Relaxed structures from a DFT study of Ar at the coincidence interface of Cu(111) with bcc Ta(110)

They can include metastable forms and reference structures, such as a clean host or a free molecule. Learned potentials proposed many of the starting structures, and made any amorphous part.

A slab (ArCu97Ta40), relaxed in r2SCAN with the first 24 atoms held:
138
Lattice="7.5846 4.379 0 -2.5282 8.7579 0 0 0 34.55" pbc="T T F"
Ta 2.571 2.145 13.294
Ta 0.338 3.872 13.345
Ta 3.619 4.77 13.299
Ta 6.896 5.652 13.312
Ta 4.634 7.392 13.348
Ta -0.975 8.268 13.334
Ta 3.338 11.817 13.331
Ta 1.357 6.507 13.406
Ta 2.33 9.189 13.396
Ta 5.619 10.016 13.38
Cu 1.108 2.26 15.534
Cu 3.913 2.434 15.518
Cu 2.27 4.449 15.52
Cu 5.094 4.63 15.534
Cu 7.554 4.444 15.601
Cu 3.554 6.615 15.607
Cu 6.22 6.824 15.617
Cu 0.084 9.008 15.596
Cu -1.296 6.775 15.698
Cu 4.904 8.844 15.705
Cu 3.815 10.988 15.722
Cu -0.196 4.642 15.753
Cu 1.112 6.769 15.916
Cu 2.482 8.844 15.901
Ta 0.95 1.712 6.495
Ta 4.236 2.576 6.498
Ta 1.959 4.342 6.498
Ta 5.245 5.207 6.495
Ta -0.32 6.086 6.51
Ta 2.972 6.966 6.508
Ta 6.253 7.838 6.503
Ta 0.694 8.709 6.507
Ta 3.988 9.589 6.51
Ta 4.999 12.217 6.502
Ta 2.593 2.144 8.711
Ta 0.313 3.901 8.725
Ta 3.601 4.774 8.712
Ta 6.89 5.649 8.712
Ta 1.326 6.526 8.744
Ta 4.611 7.402 8.734
Ta -0.945 8.272 8.732
Ta 2.342 9.15 8.742
Ta 5.627 10.026 8.744
Ta 3.355 11.776 8.721
Ta 0.956 1.706 11.03
Ta 4.231 2.579 11.036
Ta 1.962 4.343 11.04
Ta 5.24 5.213 11.033
Ta -0.311 6.076 11.094
Ta 2.966 6.974 11.077
Ta 6.252 7.835 11.064
Ta 0.701 8.704 11.075
Ta 3.981 9.598 11.087
Ta 5.001 12.217 11.054
Cu 3.724 3.844 17.622
Cu -0.079 1.617 17.685
Cu 2.476 1.671 17.66
Cu 1.166 3.8 17.702
Cu 6.256 3.814 17.703
Cu 4.981 6.001 17.693
Cu -1.31 8.221 17.737
Cu 2.442 5.966 17.79
Cu 3.728 8.14 17.841
Cu 6.23 8.175 17.796
Cu 2.457 10.408 17.787
Cu 5.001 10.36 17.795
Cu -0.106 5.996 17.877
Cu 1.172 8.219 17.878
Cu 1.204 0.917 19.782
Cu -0.063 3.08 19.816
Cu 2.466 3.105 19.758
Cu 4.987 3.109 19.793
Cu 3.734 5.267 19.793
Cu 6.262 5.281 19.785
Cu 1.182 9.68 19.841
Cu 3.711 9.652 19.844
Cu 4.986 11.854 19.806
Cu -1.353 5.258 19.879
Cu 1.19 5.259 19.855
Cu 2.446 7.448 19.872
Cu 4.989 7.443 19.852
Cu -0.086 7.472 19.872
Cu 3.705 2.385 21.849
Cu 1.198 2.368 21.872
Cu -0.078 4.541 21.917
Cu 2.459 4.55 21.888
Cu 4.995 4.555 21.878
Cu 7.519 4.558 21.873
Cu -1.333 6.748 21.891
Cu 1.182 6.732 21.927
Cu 3.718 6.71 21.886
Cu 6.254 6.733 21.899
Cu -0.078 8.939 21.903
Cu 2.444 8.926 21.898
Cu 4.973 8.916 21.909
Cu 3.72 11.127 21.874
Cu 3.709 8.152 23.913
Cu 2.413 10.415 23.886
Cu 5.008 10.405 23.908
Cu -0.069 1.632 23.954
Cu 2.447 1.64 23.954
Cu 1.19 3.817 23.966
Cu 3.711 3.826 23.952
Cu 6.251 3.811 23.962
Cu -0.077 6.005 23.982
Cu 2.451 5.998 23.975
Cu 4.985 5.997 23.965
Cu -1.331 8.201 23.964
Cu 1.193 8.203 23.987
Cu 6.229 8.196 23.988
Cu 1.174 0.933 26.042
Cu -0.068 3.083 26.039
Cu 2.459 3.1 26.044
Cu 4.919 3.192 26.02
Cu 6.264 5.262 26.042
Cu 2.39 7.387 26.049
Cu 5.036 7.383 26.049
Cu 1.076 9.666 26.029
Cu 5.044 11.932 26.032
Cu 1.203 5.245 26.052
Cu -1.239 5.273 26.052
Cu 3.711 5.313 26.06
Cu -0.082 7.464 26.068
Ar 3.698 9.679 26.337
Cu 3.754 2.345 28.132
Cu 1.202 2.358 28.087
Cu -0.073 4.544 28.114
Cu 2.465 4.548 28.092
Cu 4.996 4.54 28.102
Cu 7.515 4.536 28.108
Cu -1.366 6.718 28.14
Cu 1.196 6.738 28.117
Cu 6.252 6.742 28.107
Cu 3.723 6.773 28.141
Cu -0.06 8.926 28.105
Cu 2.401 8.892 28.593
Cu 5.043 8.891 28.568
Cu 3.724 11.18 28.61

A slab (ArCu98Ta40), relaxed in r2SCAN with the first 24 atoms held:
139
Lattice="7.5846 4.379 0 -2.5282 8.7579 0 0 0 34.55" pbc="T T F"
Ta 2.571 2.145 13.294
Ta 0.338 3.872 13.345
Ta 3.619 4.77 13.299
Ta 6.896 5.652 13.312
Ta 4.634 7.392 13.348
Ta -0.975 8.268 13.334
Ta 3.338 11.817 13.331
Ta 1.357 6.507 13.406
Ta 2.33 9.189 13.396
Ta 5.619 10.016 13.38
Cu 1.108 2.26 15.534
Cu 3.913 2.434 15.518
Cu 2.27 4.449 15.52
Cu 5.094 4.63 15.534
Cu 7.554 4.444 15.601
Cu 3.554 6.615 15.607
Cu 6.22 6.824 15.617
Cu 0.084 9.008 15.596
Cu -1.296 6.775 15.698
Cu 4.904 8.844 15.705
Cu 3.815 10.988 15.722
Cu -0.196 4.642 15.753
Cu 1.112 6.769 15.916
Cu 2.482 8.844 15.901
Ar -1.413 8.344 0.217
Ta 0.95 1.711 6.495
Ta 4.236 2.577 6.497
Ta 1.959 4.341 6.497
Ta 5.245 5.207 6.494
Ta -0.32 6.086 6.509
Ta 2.972 6.966 6.509
Ta 6.255 7.838 6.502
Ta 0.695 8.71 6.508
Ta 3.988 9.589 6.51
Ta 4.998 12.218 6.502
Ta 2.593 2.145 8.711
Ta 0.312 3.901 8.724
Ta 3.601 4.775 8.711
Ta 6.89 5.649 8.711
Ta 1.326 6.526 8.743
Ta 4.612 7.403 8.733
Ta -0.945 8.273 8.731
Ta 2.343 9.15 8.742
Ta 5.626 10.027 8.744
Ta 3.355 11.777 8.721
Ta 0.956 1.706 11.03
Ta 4.231 2.579 11.036
Ta 1.962 4.342 11.04
Ta 5.24 5.213 11.033
Ta -0.312 6.076 11.094
Ta 2.966 6.973 11.077
Ta 6.252 7.836 11.063
Ta 0.701 8.704 11.075
Ta 3.982 9.598 11.086
Ta 5.002 12.217 11.054
Cu 3.727 3.844 17.625
Cu -0.076 1.615 17.683
Cu 2.478 1.67 17.659
Cu 1.17 3.799 17.703
Cu 6.256 3.813 17.702
Cu 4.983 6 17.691
Cu -1.309 8.218 17.736
Cu 2.444 5.965 17.789
Cu 3.729 8.14 17.841
Cu 6.232 8.172 17.792
Cu 2.459 10.407 17.787
Cu 5.001 10.359 17.795
Cu -0.105 5.994 17.875
Cu 1.173 8.217 17.881
Cu 1.208 0.913 19.777
Cu -0.059 3.079 19.808
Cu 2.475 3.102 19.762
Cu 4.989 3.107 19.793
Cu 3.737 5.273 19.797
Cu 6.264 5.28 19.781
Cu 3.71 9.649 19.847
Cu 1.185 9.68 19.844
Cu 4.985 11.85 19.805
Cu -1.352 5.256 19.876
Cu 1.193 5.259 19.85
Cu 2.448 7.449 19.873
Cu 4.99 7.444 19.851
Cu -0.091 7.467 19.876
Cu 1.209 2.369 21.861
Cu 3.727 2.377 21.875
Cu -0.071 4.543 21.906
Cu 2.468 4.551 21.878
Cu 4.998 4.56 21.868
Cu 7.524 4.559 21.862
Cu -1.349 6.738 21.908
Cu 1.185 6.733 21.916
Cu 3.722 6.732 21.902
Cu 6.26 6.739 21.886
Cu -0.075 8.939 21.895
Cu 2.448 8.93 21.906
Cu 4.974 8.921 21.912
Cu 3.719 11.126 21.881
Cu -0.06 1.629 23.939
Cu 2.463 1.634 23.946
Cu 1.2 3.815 23.949
Cu 3.73 3.821 23.945
Cu 6.257 3.822 23.94
Cu -0.077 6.002 23.968
Cu 2.458 6.002 23.96
Cu 4.992 6.006 23.952
Cu -1.335 8.198 23.955
Cu 1.189 8.195 23.965
Cu 3.715 8.191 23.966
Cu 6.248 8.192 23.962
Cu 2.457 10.389 23.953
Cu 4.979 10.384 23.962
Cu 1.196 0.903 26.007
Cu -0.068 3.09 26.009
Cu 2.462 3.093 26.007
Cu 4.989 3.093 26.007
Cu -1.339 5.278 26.021
Cu 1.191 5.278 26.017
Cu 3.724 5.28 26.012
Cu 6.255 5.281 26.005
Cu -0.074 7.469 26.02
Cu 2.453 7.467 26.02
Cu 4.984 7.468 26.017
Cu 1.193 9.661 26.014
Cu 3.717 9.658 26.018
Cu 4.985 11.849 26.012
Cu 1.196 2.365 28.049
Cu 4.987 4.555 28.049
Cu 7.515 4.555 28.05
Cu 3.722 2.365 28.051
Cu -0.072 4.553 28.057
Cu 2.458 4.554 28.053
Cu -1.337 6.743 28.059
Cu 1.19 6.742 28.062
Cu 3.72 6.743 28.058
Cu 6.25 6.743 28.052
Cu -0.072 8.933 28.056
Cu 2.454 8.932 28.059
Cu 4.983 8.931 28.06
Cu 3.72 11.123 28.053

A slab (ArCu98Ta40), relaxed in r2SCAN with the first 24 atoms held:
139
Lattice="7.5846 4.379 0 -2.5282 8.7579 0 0 0 34.55" pbc="T T F"
Ta 2.571 2.145 13.294
Ta 0.338 3.872 13.345
Ta 3.619 4.77 13.299
Ta 6.896 5.652 13.312
Ta 4.634 7.392 13.348
Ta -0.975 8.268 13.334
Ta 3.338 11.817 13.331
Ta 1.357 6.507 13.406
Ta 2.33 9.189 13.396
Ta 5.619 10.016 13.38
Cu 1.108 2.26 15.534
Cu 3.913 2.434 15.518
Cu 2.27 4.449 15.52
Cu 5.094 4.63 15.534
Cu 7.554 4.444 15.601
Cu 3.554 6.615 15.607
Cu 6.22 6.824 15.617
Cu 0.084 9.008 15.596
Cu -1.296 6.775 15.698
Cu 4.904 8.844 15.705
Cu 3.815 10.988 15.722
Cu -0.196 4.642 15.753
Cu 1.112 6.769 15.916
Cu 2.482 8.844 15.901
Ta 0.951 1.712 6.494
Ta 4.236 2.577 6.497
Ta 1.959 4.342 6.498
Ta 5.245 5.207 6.495
Ta -0.32 6.087 6.51
Ta 2.972 6.966 6.509
Ta 6.254 7.838 6.503
Ta 0.695 8.709 6.507
Ta 3.988 9.589 6.51
Ta 4.999 12.217 6.502
Ta 2.593 2.144 8.711
Ta 0.313 3.901 8.725
Ta 3.601 4.774 8.712
Ta 6.89 5.65 8.712
Ta 1.326 6.526 8.743
Ta 4.612 7.402 8.733
Ta -0.944 8.273 8.731
Ta 2.342 9.15 8.742
Ta 5.626 10.027 8.744
Ta 3.355 11.777 8.721
Ta 0.956 1.706 11.03
Ta 4.231 2.579 11.037
Ta 1.962 4.342 11.04
Ta 5.24 5.213 11.033
Ta -0.312 6.076 11.094
Ta 2.966 6.973 11.077
Ta 6.252 7.836 11.064
Ta 0.702 8.704 11.075
Ta 3.982 9.598 11.086
Ta 5.001 12.217 11.054
Cu 3.726 3.844 17.624
Cu -0.077 1.615 17.683
Cu 2.477 1.67 17.66
Cu 1.169 3.799 17.704
Cu 6.256 3.814 17.702
Cu 4.982 6.001 17.691
Cu -1.31 8.219 17.736
Cu 2.443 5.965 17.79
Cu 3.728 8.14 17.84
Cu 6.231 8.173 17.793
Cu 2.457 10.407 17.786
Cu 5.001 10.359 17.796
Cu -0.106 5.995 17.875
Cu 1.171 8.217 17.881
Cu 1.206 0.915 19.778
Cu -0.061 3.08 19.809
Cu 2.473 3.103 19.762
Cu 4.987 3.108 19.794
Cu 3.735 5.273 19.797
Cu 6.262 5.281 19.782
Cu 1.183 9.68 19.844
Cu 3.709 9.65 19.847
Cu 4.983 11.851 19.806
Cu -1.354 5.257 19.877
Cu 1.191 5.26 19.851
Cu 2.447 7.449 19.873
Cu 4.988 7.445 19.851
Cu -0.092 7.468 19.877
Cu 1.206 2.37 21.861
Cu 3.725 2.378 21.875
Cu -0.074 4.544 21.906
Cu 2.466 4.552 21.878
Cu 4.995 4.561 21.868
Cu 7.521 4.559 21.863
Cu -1.351 6.739 21.908
Cu 1.182 6.735 21.917
Cu 3.72 6.734 21.903
Cu 6.258 6.739 21.886
Cu -0.077 8.94 21.895
Cu 2.446 8.931 21.907
Cu 4.971 8.922 21.912
Cu 3.717 11.126 21.881
Cu -0.063 1.631 23.94
Cu 2.461 1.635 23.947
Cu 1.198 3.817 23.949
Cu 3.727 3.823 23.946
Cu 6.254 3.823 23.941
Cu -0.08 6.004 23.968
Cu 2.455 6.003 23.961
Cu 4.989 6.007 23.953
Cu -1.338 8.2 23.955
Cu 1.186 8.197 23.966
Cu 3.713 8.193 23.967
Cu 6.246 8.193 23.962
Cu 2.455 10.391 23.953
Cu 4.976 10.385 23.963
Cu 1.193 0.905 26.008
Cu -0.072 3.092 26.009
Cu 2.459 3.095 26.008
Cu 4.986 3.095 26.007
Cu -1.342 5.279 26.021
Cu 1.189 5.279 26.017
Cu 3.721 5.282 26.013
Cu 6.252 5.283 26.006
Cu -0.077 7.47 26.02
Cu 2.45 7.468 26.021
Cu 4.981 7.469 26.018
Cu 1.19 9.662 26.015
Cu 3.714 9.659 26.018
Cu 4.982 11.851 26.012
Cu 1.192 2.367 28.05
Cu 3.719 2.368 28.051
Cu -0.076 4.554 28.058
Cu 2.455 4.555 28.054
Cu 4.984 4.556 28.05
Cu 7.512 4.556 28.051
Cu -1.34 6.744 28.061
Cu 1.187 6.743 28.062
Cu 3.717 6.743 28.059
Cu 6.247 6.745 28.053
Cu -0.075 8.934 28.056
Cu 2.452 8.933 28.06
Cu 4.98 8.933 28.061
Cu 3.718 11.125 28.054
Ar 1.443 9.834 31.701
